First-principles data

HSE06 + SOC gives the AlGaSb (Al content 43.75%)–InAlSb (In content 31.25%) heterointerface on In0.3125Ga0.6875Sb(001) a ΔEc (In0.3125Al0.6875Sb relative to Al0.4375Ga0.5625Sb) of 0.291 eV, a ΔEv (Al0.4375Ga0.5625Sb relative to In0.3125Al0.6875Sb) of 0.139 eV, a computed band gap Eg of Al0.4375Ga0.5625Sb of 0.914 eV and a computed band gap Eg of In0.3125Al0.6875Sb of 1.34 eV.
HSE06 + SOC gives the InGaAs (In content 93.75%)–GaAsSb (Sb content 93.75%) heterointerface on In0.9375Ga0.0625As(110) a ΔEc (GaAs0.0625Sb0.9375 relative to In0.9375Ga0.0625As) of 0.870 eV, a ΔEv (In0.9375Ga0.0625As relative to GaAs0.0625Sb0.9375) of -0.605 eV, a computed band gap Eg of In0.9375Ga0.0625As of 0.316 eV and a computed band gap Eg of GaAs0.0625Sb0.9375 of 0.582 eV.
Measurements on the interface of GaSb with AlSb find a conduction band offset of 0.5 eV (in size, superlattice, photoemission) and a valence band offset of 0.4 eV (in size). HSE06 + SOC predicts that AlSb/GaSb on InAs(110) has a ΔEc (GaSb relative to AlSb) of -0.319 eV, a ΔEv (AlSb relative to GaSb) of -0.424 eV, a computed band gap Eg of AlSb of 1.36 eV and a computed band gap Eg of GaSb of 0.619 eV.
a dielectric-dependent hybrid + SOC gives the SrHfO3–SrSnO3 heterointerface on SrSnO3(001) (remark: this method failed a lab check: barrier for electrons) a ΔEc (SrSnO3 relative to SrHfO3) of -2.26 eV.
HSE06 + SOC predicts that the Si–GeSn (Sn content 6.25%) heterointerface on Si0.21875Ge0.78125(001) has a ΔEc (Ge0.9375Sn0.0625 relative to Si) of 0.685 eV, a ΔEv (Si relative to Ge0.9375Sn0.0625) of -0.769 eV, a computed band gap Eg of Si of 0.610 eV and a computed band gap Eg of Ge0.9375Sn0.0625 of 0.525 eV.
HSE06 + SOC predicts that the InGaP (In content 43.75%)–AlGaAs (Al content 50%) heterointerface on GaAs(001) has a ΔEc (Al0.5Ga0.5As relative to In0.4375Ga0.5625P) of 0.187 eV, a ΔEv (In0.4375Ga0.5625P relative to Al0.5Ga0.5As) of -0.185 eV, a computed band gap Eg of In0.4375Ga0.5625P of 1.95 eV and a computed band gap Eg of Al0.5Ga0.5As of 1.96 eV.
a dielectric-dependent hybrid + SOC gives the SrGeO3–BiGaO3 heterointerface on SrTiO3(001) (remark: this method failed a lab check: barrier for electrons) a ΔEc (BiGaO3 relative to SrGeO3) of 1.99 eV.
HSE06 + SOC predicts that the InAlN (In content 31.25%)–AlN heterointerface on GaN(0001) has a ΔEc (AlN relative to In0.3125Al0.6875N) of 1.62 eV and a computed band gap Eg of AlN of 5.08 eV.
HSE06 + SOC gives the Hg0.3125Mg0.6875S0.875Te0.125–CdSTe (Te content 6.25%) heterointerface on InP(001) a ΔEc (CdS0.9375Te0.0625 relative to Hg0.3125Mg0.6875S0.875Te0.125) of -0.290 eV, a ΔEv (Hg0.3125Mg0.6875S0.875Te0.125 relative to CdS0.9375Te0.0625) of -0.000659 eV, a computed band gap Eg of Hg0.3125Mg0.6875S0.875Te0.125 of 2.08 eV and a computed band gap Eg of CdS0.9375Te0.0625 of 1.79 eV.
HSE06 + SOC predicts that the In0.4375Al0.3125Ga0.25P–GaAs heterointerface on GaAs(001) has a ΔEc (GaAs relative to In0.4375Al0.3125Ga0.25P) of -0.191 eV, a ΔEv (In0.4375Al0.3125Ga0.25P relative to GaAs) of -0.651 eV, a computed band gap Eg of In0.4375Al0.3125Ga0.25P of 2.15 eV and a computed band gap Eg of GaAs of 1.30 eV.
HSE06 + SOC predicts that the AlAs–In0.125Al0.75Ga0.125As heterointerface on GaAs(110) has a ΔEc (In0.125Al0.75Ga0.125As relative to AlAs) of 0.0599 eV, a ΔEv (AlAs relative to In0.125Al0.75Ga0.125As) of -0.229 eV, a computed band gap Eg of AlAs of 1.97 eV and a computed band gap Eg of In0.125Al0.75Ga0.125As of 1.80 eV.
HSE06 + SOC predicts that the In0.8125Ga0.1875As0.6875P0.3125–InGaAs (In content 62.5%) heterointerface on InP(001) has a ΔEc (In0.625Ga0.375As relative to In0.8125Ga0.1875As0.6875P0.3125) of -0.0931 eV, a ΔEv (In0.8125Ga0.1875As0.6875P0.3125 relative to In0.625Ga0.375As) of -0.0996 eV, a computed band gap Eg of In0.8125Ga0.1875As0.6875P0.3125 of 0.728 eV and a computed band gap Eg of In0.625Ga0.375As of 0.536 eV.
a dielectric-dependent hybrid + SOC predicts that the β-(Al0.25Ga0.75)2O3–β-(Al0.625Ga0.375)2O3 heterointerface on β-AlGaO3(010) has a ΔEc (β-(Al0.625Ga0.375)2O3 relative to β-(Al0.25Ga0.75)2O3) of 0.858 eV, a computed band gap Eg of β-(Al0.25Ga0.75)2O3 of 5.67 eV and a computed band gap Eg of β-(Al0.625Ga0.375)2O3 of 6.67 eV.
HSE06 + SOC predicts that the AlAsP (P content 43.75%)–InGaAs (In content 18.75%) heterointerface on GaAs(001) has a ΔEc (In0.1875Ga0.8125As relative to AlAs0.5625P0.4375) of -0.0764 eV, a ΔEv (AlAs0.5625P0.4375 relative to In0.1875Ga0.8125As) of -0.803 eV, a computed band gap Eg of AlAs0.5625P0.4375 of 1.91 eV and a computed band gap Eg of In0.1875Ga0.8125As of 1.03 eV.
HSE06 + SOC predicts that Al0.875Ga0.125Sb/InAs on InAs(001) has a ΔEc (InAs relative to Al0.875Ga0.125Sb) of -1.34 eV, a ΔEv (Al0.875Ga0.125Sb relative to InAs) of 0.279 eV, a computed band gap Eg of Al0.875Ga0.125Sb of 1.36 eV and a computed band gap Eg of InAs of 0.300 eV.
HSE06 + SOC gives the InGaN (In content 12.5%)–AlGaN (Al content 93.75%) heterointerface on GaN(0001) a ΔEc (Al0.9375Ga0.0625N relative to In0.125Ga0.875N) of 1.58 eV, a computed band gap Eg of In0.125Ga0.875N of 2.75 eV and a computed band gap Eg of Al0.9375Ga0.0625N of 4.93 eV.